DFT results

Si(111):H (1 H per top Si) + 3.5 HF/nm², recoil ejection of SiH2F from the surface, one run with SiH2F recoiling as a unit at an initial 4.737 eV along the outward normal, bound to the surface by 1 Si–Si bond, its Si starting 0.64 Å below the uppermost atom, 1.15 nm² supercell at 0 K / r2SCAN molecular dynamics / largest displacement of any substrate atom when the SiH2F fragment breaks free of the surface 1.91 Å
β-Si3N4 (10-10), starting from the bare surface, with 3 O in place of 2 N at 6.0 per nm², recoil ejection of SiO from the surface, SiO with its shared ligands kicked outward normal to the surface, its Si bonded to 3 surface O atoms and its O atoms making 1 bonds to surface Si, Si 2.42 Å under the uppermost atom, 1.32 nm², 0 K, one run at 29.02 eV recoil / r2SCAN molecular dynamics / largest displacement of any substrate atom when the SiO fragment breaks free of the surface 0.84 Å
monolayer of MoS2, then modified (S replaced by 2 O: 5.7 per nm²), recoil ejection of SO3 from the surface, kick along the outward normal to the group SO3 as a whole with ligands that it shared with its neighbours, which has 1 S-O and 1 O-Mo bonds to the surface and whose S lies 0.71 Å below the highest atom, 1.40 nm² cell at 0 K, one trajectory after a recoil of 2.007 eV / r2SCAN molecular dynamics (remark: may be off, as the trajectory didn't conserve energy well) / largest displacement of any substrate atom when the SO3 fragment breaks free of the surface 0.86 Å
fluorinated α-phase Al2O3(1-102), 8.2 terminal and 8.2 bridging fluorine atoms per square nanometre, recoil ejection of AlF from the surface, centre-of-mass kick of 15.79 eV on AlF along the outward normal, anchored by 3 Al-O and 2 Al-F bonds, Al lying 1.57 Å under the highest atom, 1.22 nm² cell, 0 K, one trajectory / r2SCAN molecular dynamics / largest displacement of any substrate atom when the AlF fragment breaks free of the surface 0.74 Å